{"compound": "reactant complex (RC) for the ligand-exchange reaction RhCl3 + BH3 → RhHCl2 + BH2Cl in the gas phase", "system": "calculated as a singlet", "method": "ωB97X-D3(BJ)", "rhodium–boron interatomic distance for the additional bond joining the reactants [Å]": 2.05, "Rh-B Mayer bond order (extra bond between the reactants)": 0.72, "total Hirshfeld charge of the reactant 1 fragment [e]": 0.01}